DFT results

Within r2SCAN+rVV10, Ga3AlN3P (space group Cm) is found to have a cell volume per atom of 13 Å³ per atom.
Zr2O2TeS (space group P21) was studied in MACE-MPA-0 (machine-learned potential), where its cell volume per atom equals 17 Å³ per atom.